Simulation summary

Compound; Space group; System; Method; Remark; Result
reaction Rh(MeCp)* + O* → Rh(cyclo[C(CH2)CHCHCHCH])* + OH* on Rh(100); -; -; harmonic transition-state theory on rev-vdW-DF2; "this method missed its lab check on barriers; a ligand is bound by another atom than usual; an adsorbate's ring lies on the surface, and has nearly left its metal; the barrier may be far too high, as the path may not begin at the reactant's lowest pose"; "log10 of the forward rate constant in s⁻¹ at 200 °C, per site at unit coverages 1.8; log10 of the forward rate constant in s⁻¹ at 300 °C, per site at unit coverages 3.6; log10 of the forward rate constant in s⁻¹ at 400 °C, per site at unit coverages 4.9"
rutile GeO2; P42/mnm; Ta on Ge's site, net spin 0 μB at charge +1 and 1 μB at charge 0; HSE06; -; "(0/+1) charge transition level above the VBM 3.64 eV; (0/+1) charge transition level below the CBM 0.13 eV"
amorphous InGaZnO4 cooled from the melt at 270 K/ps; -; "Ga atom (neighbours O at 1.88, 1.88, 1.94, 1.96 and 2.10 Å; nearest metal Zn at 2.73 Å; 2.7 Å from the defect) at interstitial H (charge +1; as a hydroxyl; nearest metals Zn at 2.3 Å, Zn at 2.5 Å, Ga at 2.7 Å, Ga at 3.0 Å and In at 3.0 Å)"; HSE06 on r2SCAN geometries; "such values missed their lab check; a learned potential made the glass"; "nuclear quadrupole coupling constant C_Q of ⁷¹Ga -6.6 MHz; EFG asymmetry parameter η 0.25"
amorphous indium zinc oxide with an atomic In:Zn ratio of 5:1; -; "In atom (neighbours O at 2.00, 2.05, 2.09 and 2.13 Å; nearest metal Zn at 3.16 Å; 3.96 Å from the defect) at interstitial H (charge +1; as a hydroxyl; nearest metals In at 2.6 Å, In at 2.7 Å, In at 2.8 Å, In at 2.9 Å and In at 3.1 Å)"; LAK ΔSCF on r2SCAN geometries; "not checked against measurements; a learned potential made the glass; without the cell's charged background, about 0.2 eV higher per unit of positive charge"; In 3d core-level shift (CLS) from the mean In binding energy in the pristine film 0.13 eV
amorphous SiO2 with a surface OH density of 4.1 nm⁻²; -; "band of the bend of OH bonded to Si (mixed with the Si-O stretch of OH bonded to Si; the 2nd highest in wavenumber of 3 such; 2 modes per cell), 1.5 nm² cell"; PBEsol; "not checked against measurements; one small patch, and a learned potential made the glass; rough, from few k-points"; infrared band strength per cell, summed over the two in-plane axes 380 km/mol
rearranged form of hydroxylated tetragonal SrTiO3(001), SrO-ended, with OH that bridge two Sr and lattice OH, after adsorbing 3.3 HCl per nm²; -; removal of one surface atom as H2O(g), 1.21 nm² cell; HSE06//r2SCAN+rVV10; "not checked against measurements; a rebuilt layer, which a real surface needn't reach; an upper bound"; ΔE_rem (minimum over sites found, any ligands supplied by the surface) 0.57 eV
cubic Sc2O3; Ia-3; Re on Sc's site, on the 8a site with 6 O neighbours at a mean 2.12 Å; r2SCAN; -; "nearest-neighbour Re–O distance, charge state +4 1.88 angstrom; off-centre displacement of the Re atom at charge +4 0.00 angstrom; nearest-neighbour Re–O distance, charge state +3 1.93 angstrom; off-centre displacement of the Re atom at charge +3 0.00 angstrom; nearest-neighbour Re–O distance, charge state +2 1.96 angstrom; off-centre displacement of the Re atom at charge +2 0.00 angstrom"
the aqueous cleavage of the Si-N bond of Si(NH2)F2-NHSiH3 (a cluster model of silicon nitride) by HO2⁻ (keeping its O-O bond); -; 3 further explicit waters, etchant at 1 mol/L, associative path; PBE0-D3(BJ)/SMD//B3LYP-D4; "this method missed its lab check; the change with temperature is unreliable; ωB97M-V's Si-N barriers are far below those from measured etch rates"; log₁₀(k_TST/s⁻¹) per bond (80 °C, [etchant] = 1 M) 6.5